Task: estimate the RPBE//rev-vdW-DF2 result for Ta(CH3NCH2) adsorbate on TaSi2(10-12), Si-terminated (remark: the same calculation in rev-vdW-DF2 missed its lab check).
Answer: ΔE_f [Ta(s), CH4(g), NH3(g), H2(g) reference] 2.02 eV

Q: What does DFT (r2SCAN) give for O interstitial in low-density amorphous InGaZnO4 (4.75 g/cm³) (at a site where it rests at charge 0 as a peroxide ion, with O bonded to Ga at 1.90 Å, In at 2.28 Å, and O bonded to Zn at 2.15 Å, In at 2.25 Å, In at 2.26 Å, Fermi level at the conduction band minimum, against ½O2) (remark: a learned potential made the glass; not checked against measurements, and a related check on crystals missed; one site in one model; includes a lasting rearrangement of the glass)?
A: The E_f (q = -2) is -1.21 eV.

Task: estimate the DFT (r2SCAN) result for interstitial O in a non-crystalline In-Ga-Zn mixed oxide (In:Ga:Zn = 1:3:2 by moles of metal) (at a site where it rests at charge 0 as a peroxide ion, with O bonded to Zn at 2.06 Å, In at 2.16 Å, Zn at 2.17 Å, and O bonded to Zn at 1.94 Å, Zn at 1.99 Å, Fermi level at the conduction band minimum, against ½O2) (remark: a learned potential made the glass; not checked against measurements, and a related check on crystals missed; a single hole may be bound too weakly; one site in one model).
Answer: E_f (q = -1) -0.03 eV

Q: What does HISS give for a-Ga-Zn-O (Ga:Zn = 1:1) containing an Cl_i defect (at a site where it rests at charge -1 as a chloride ion, with Cl bonded to Zn at 2.32 Å, Ga at 2.63 Å, Fermi level at the conduction band minimum, against ½Cl2) (remark: a learned potential made the glass; not checked against measurements; one site in one model)?
A: The E_f (q = -1) is -1.87 eV.

Q: What does HSE06 (relaxed in HSE06) give for substitutional F at the O site in amorphous In2O3 (at an O site originally bonded to In at 2.10 Å, In at 2.18 Å, In at 2.21 Å, In at 2.22 Å, Fermi level at the conduction band minimum, against ½F2 and ½O2) (remark: a learned potential made the glass; not checked against measurements; one site in one model; includes a lasting rearrangement of the glass)?
A: The E_f (q = -1) is 0.62 eV.

Task: estimate the optB88-vdW//rev-vdW-DF2 result for Mo(NO)(ads) on Mo(111) (remark: the same calculation in rev-vdW-DF2 missed its lab check; some starts fell apart, so it may be short-lived).
Answer: ΔE_f [Mo(s), NH3(g), H2O(g), H2(g) reference] 1.00 eV

Q: What does HSE06 (relaxed in HSE06) give for F on O's site in amorphous In-Ga-Zn oxide (In:Ga:Zn = 2:3:1) (at an O site originally bonded to Ga at 1.87 Å, In at 2.12 Å, In at 2.14 Å, Fermi level at the conduction band minimum, against ½F2 and ½O2) (remark: a learned potential made the glass; not checked against measurements; one site in one model; includes a lasting rearrangement of the glass)?
A: The E_f (q = -1) is -0.64 eV.

Task: estimate the r2SCAN+rVV10//rev-vdW-DF2 result for CH3C adsorbed on Al-terminated Al3Ta(110) (remark: the same calculation in rev-vdW-DF2 missed its lab check).
Answer: formation energy relative to CH4(g) and H2(g) 2.35 eV

Task: estimate the optB88-vdW//rev-vdW-DF2 result for SiH3SiH2SiH2 adsorbed on Si-terminated tetragonal WSi2(112) (remark: the same calculation in rev-vdW-DF2 missed its lab check).
Answer: formation energy relative to SiH4(g) and H2(g) -1.10 eV

Q: What does hybrid DFT (HSE06) give for an interstitial C defect in the near-interface region of a SiO2/4H-SiC(1-100) stack (3.9 Å into the 4H-SiC from interface 1, bonded to 1 C + 2 Si at charge +2, bonded to 1 C + 3 Si at charge -2, Fermi level at the VBM of 4H-SiC, against graphite) (remark: one site in one model; not checked against measurements)?
A: The E_f (q = +2) is 3.69 eV, the E_f (q = +1) is 4.50 eV, the E_f (q = 0) is 5.88 eV, the E_f (q = -1) is 8.38 eV and the E_f (q = -2) is 11.27 eV.

Task: estimate the rev-vdW-DF2 result for AlHI(ads) on Cu(111) (remark: this method missed its lab check; an adsorbate has partly split).
Answer: formation energy with respect to solid Al and gas-phase HI -1.90 eV

Task: estimate the HSE06+D3(BJ) result for an interstitial H defect in the near-interface region of an amorphous HfO2/monolayer MoS2 stack (4.3 Å into the amorphous HfO2 from interface 1, bonded to 1 Hf + 1 O at charge +1, bonded to 2 Hf at charge -1, Fermi level at the VBM of monolayer MoS2, against H2 molecules) (remark: one site in one model; its depth differs with its charge; not checked against measurements).
Answer: E_f (q = -1) 3.34 eV

Q: What does r2SCAN+rVV10//rev-vdW-DF2 give for CNC(CH3)NC adsorbed on Rh(111) precovered with 9.9 O per nm² (1.01 nm² cell) (remark: the same calculation in rev-vdW-DF2 missed its lab check on clean surfaces; the layer rearranges into a higher form than its reference, and a lower one may exist; the search may have missed a lower arrangement of the layer; the slab's lower magnetic state isn't used)?
A: The formation energy w.r.t. CH4(g) + NH3(g) + H2(g) is 6.99 eV and the shift in adsorption energy vs. the clean surface (positive if weaker) is 1.73 eV.

Task: estimate the optB88-vdW//rev-vdW-DF2 result for CH3NHCH2(ads) on Ni(111) (remark: the same calculation in rev-vdW-DF2 missed its lab check).
Answer: formation energy w.r.t. CH4(g) + NH3(g) + H2(g) 1.26 eV

Q: What does optB88-vdW//rev-vdW-DF2 give for NiCl/NiSi(010) (Ni/Si-terminated, axis convention b < a < c) (remark: the same calculation in rev-vdW-DF2 missed its lab check)?
A: The energy of formation from Ni(s), HCl(g) and H2(g) is -1.61 eV.

Q: What does r2SCAN+rVV10//rev-vdW-DF2 give for Mo((CH3)3CN)(N(CH3)2)2 adsorbed on Si-terminated hexagonal MoSi2(10-11) (remark: the same calculation in rev-vdW-DF2 missed its lab check)?
A: The ΔE_f [Mo(s), CH4(g), NH3(g), H2(g) reference] is 5.53 eV.